PBE run on Al2 Cs2 O3 S1 in #166 finished: polycrystalline shear wave velocity = 2.954 km s⁻¹, Θ_D (elastic) = 355.1 K
PBE run on ordered Na0.5Li0.5Ta0.5Nb0.5O3 in #146 finished: polycrystalline shear wave velocity = 3.169 km s⁻¹, Θ_D (elastic) = 462.5 K
MACE-MPA-0+D3(BJ) (machine-learned potential) run on Ga2 N12 Sc9 Y1 in #12 finished: polycrystalline shear wave velocity = 5.306 km s⁻¹, Θ_D (elastic) = 781.3 K
MACE-MPA-0+D3(BJ) (machine-learned potential) run on ordered Mg0.5Cd0.5In2O4 in #216 finished: polycrystalline shear wave velocity = 2.800 km s⁻¹, Θ_D (elastic) = 392.1 K
GFN1-xTB (tight binding) run on ordered In0.75Ga0.25N in #215 finished: polycrystalline shear wave velocity = 2.428 km s⁻¹, Θ_D (elastic) = 320.4 K
Stillinger-Weber (force field) run on ordered Cd0.75Zn0.25Se0.25S0.25Te0.5 in #8 finished: polycrystalline shear wave velocity = 2.165 km s⁻¹, Θ_D (elastic) = 235.3 K
PBEsol run on CsRbSn4Cl5Br5 in P1 finished: polycrystalline shear wave velocity = 1.546 km s⁻¹, Θ_D (elastic) = 164.5 K
r2SCAN run on Ga2Al2AsP3 in Fmm2 finished: polycrystalline shear wave velocity = 3.824 km s⁻¹, Θ_D (elastic) = 458.0 K
PBEsol run on InGa3Sb4 in P-43m (remark: doubtful) finished: polycrystalline shear wave velocity = 1.725 km s⁻¹, Θ_D (elastic) = 185.8 K
PET-MAD-S 1.6+D3(BJ) (machine-learned potential) run on ordered Ba0.25Sr1.75ZnS3 in #6 finished: polycrystalline shear wave velocity = 2.789 km s⁻¹, Θ_D (elastic) = 321.5 K
MACE-MPA-0 (machine-learned potential) run on Ag1 Cu3 Ni2 in #38 finished: polycrystalline shear wave velocity = 2.450 km s⁻¹, Θ_D (elastic) = 351.1 K
PBEsol run on Al1 Ga1 N4 Sc1 Y1 in #8 finished: polycrystalline shear wave velocity = 3.809 km s⁻¹, Θ_D (elastic) = 555.2 K, hole effective mass (harmonic mean over directions) = 0.410 mₑ
PBEsol run on Mg2SnSiO6 in R3 finished: polycrystalline shear wave velocity = 4.474 km s⁻¹, Θ_D (elastic) = 686.9 K
PBEsol run on ordered Fe3Al0.5In0.5C in #225 (remark: doubtful) finished: polycrystalline shear wave velocity = 3.729 km s⁻¹, Θ_D (elastic) = 564.3 K
SevenNet-l3i5 (machine-learned potential) run on Mg4SnPbO8 in F-43m finished: polycrystalline shear wave velocity = 3.046 km s⁻¹, Θ_D (elastic) = 443.0 K
PET-OMat-S (machine-learned potential) run on Ge3 Mg1 Mn6 Sn3 in #187 finished: polycrystalline shear wave velocity = 2.651 km s⁻¹, Θ_D (elastic) = 347.6 K
PET-OMat-S (machine-learned potential) run on Pb6C4SnGe in C2 finished: polycrystalline shear wave velocity = 1.784 km s⁻¹, Θ_D (elastic) = 204.4 K
PBE run on ordered AlP0.25As0.25Sb0.5 in #160 finished: polycrystalline shear wave velocity = 3.056 km s⁻¹, Θ_D (elastic) = 341.0 K
MACE-MPA-0+D3(BJ) (machine-learned potential) run on ordered Sr2Mg0.5Zn0.5B2O6 in #12 finished: polycrystalline shear wave velocity = 3.434 km s⁻¹, Θ_D (elastic) = 504.5 K
MACE-MPA-0 (machine-learned potential) run on ordered GaSb0.25As0.75 in #215 finished: polycrystalline shear wave velocity = 2.315 km s⁻¹, Θ_D (elastic) = 262.1 K
SevenNet-0 (machine-learned potential) run on Sn4AsP3 in Pm-3m finished: polycrystalline shear wave velocity = 2.473 km s⁻¹, Θ_D (elastic) = 290.5 K
MACE-MPA-0 (machine-learned potential) run on CsRb3Se6 in Cm (remark: doubtful: it relaxed to a cell whose proportions differ from the given one's by over 8%) finished: polycrystalline shear wave velocity = 1.295 km s⁻¹, Θ_D (elastic) = 128.4 K
MACE-MPA-0 (machine-learned potential) run on Pd1 Pt1 S2 Se2 in #2 (remark: doubtful: it relaxed to a cell whose proportions differ from the given one's by over 8%) finished: polycrystalline shear wave velocity = 1.648 km s⁻¹, Θ_D (elastic) = 186.9 K
PBE run on B6 Ta2 V1 in #166 finished: polycrystalline shear wave velocity = 4.626 km s⁻¹, Θ_D (elastic) = 735.9 K
MACE-MPA-0 (machine-learned potential) run on ordered In0.5GaAl0.5O3 in #8 finished: polycrystalline shear wave velocity = 3.447 km s⁻¹, Θ_D (elastic) = 506.7 K
SevenNet-l3i5 (machine-learned potential) run on Ni2 Pd2 Pt2 Si3 in #38 (remark: doubtful: it relaxed to a cell whose proportions differ from the given one's by over 8%) finished: polycrystalline shear wave velocity = 1.889 km s⁻¹, Θ_D (elastic) = 265.1 K
PET-OMAD-S (machine-learned potential) run on Bi1 N2 Sb1 Sr6 in #225 finished: polycrystalline shear wave velocity = 2.850 km s⁻¹, Θ_D (elastic) = 310.0 K
MACE-MPA-0 (machine-learned potential) run on Co3 Ga12 Ir1 in #38 finished: polycrystalline shear wave velocity = 2.579 km s⁻¹, Θ_D (elastic) = 338.0 K
PBEsol run on Ag1 Cu1 Pt1 Zn1 in #25 finished: polycrystalline shear wave velocity = 1.717 km s⁻¹, Θ_D (elastic) = 239.0 K
PET-OMat-S (machine-learned potential) run on Ga1 Sc5 Te2 Zr1 in #38 finished: polycrystalline shear wave velocity = 2.748 km s⁻¹, Θ_D (elastic) = 322.2 K
PBE run on ordered Cs0.5Rb1.5PtCl6 in #115 finished: polycrystalline shear wave velocity = 1.222 km s⁻¹, Θ_D (elastic) = 129.4 K
PET-OMAD-S (machine-learned potential) run on Cu1 Sr1 Zn4 in #65 finished: polycrystalline shear wave velocity = 2.312 km s⁻¹, Θ_D (elastic) = 296.8 K